DFT results

PBEsol gives Ba2PbAs2 (space group Cmc21) a density of 6.402 g/cm³, a mean distance to the nearest neighbour of 2.979 Å, a lattice constant a of 4.438 Å, a lattice constant b of 20.64 Å, a lattice constant c of 7.156 Å and a mean distance from the Pb site to its 4 nearest neighbours of 2.987 Å.